W₃MoSe₈ [#25], -0.75% (010) biaxial strain
functional: GFN1-xTB (tight binding)
cell volume per atom: 18.8 Å³ per atom